Simulation summary

At the PBEsol on HSE06 geometries level, a substitutional platinum impurity at the silicon site in 3C-SiC in F-43m, #216 (3C polytype, charge +1, spin 1/2, about C1 symmetry, nucleus: Si with 4 C at 1.88 Å, 3.1 Å from the atom with the most spin) (remark: the isotropic part lacks core polarization) shows a ²⁹Si a_iso of 6.72 MHz and a b(²⁹Si) (A∥ = a + 2b) of 0.20 MHz.
At the r2SCAN on HSE06 geometries level, a substitutional bismuth atom in Si (charge 0, spin 1/2, about Td symmetry, nucleus: Si with 4 Si at 2.36 Å, 5.91 Å from the atom with the most spin, mean of 24 alike) (remark: the cell is far too small for this state; rough, as it's sensitive to the k-mesh; the isotropic part lacks core polarization) shows a ²⁹Si a_iso of -6.64 MHz and a b(²⁹Si) (A∥ = a + 2b) of -0.17 MHz.
At the r2SCAN on HSE06 geometries level, a substitutional germanium impurity at the silicon site neighboring a substitutional magnesium impurity at the silicon site in quartz (SiO2) in P3_221, #154 (charge -1, spin 1/2, about C1 symmetry, nucleus: Si with 4 O at 1.61 to 1.62 Å, 5.78 Å from the atom with the most spin) (remark: HSE06, which gave the structure, may spread the hole too far; the isotropic part lacks core polarization) shows a ²⁹Si a_iso of 1.47 MHz and a b(²⁹Si) (A∥ = a + 2b) of -0.24 MHz.
At the HSE06 level, Y on Zr's site in ZrSiO4 in I41/amd (charge 0, spin 1/2, about C1 symmetry, nucleus: Si with 4 O at 1.61 to 1.66 Å, 2.93 Å from the atom with the most spin) (remark: the defect's images may have set the spin's place; the isotropic part lacks core polarization) shows a ²⁹Si a_iso of 12.9 MHz and a b(²⁹Si) (A∥ = a + 2b) of -0.55 MHz.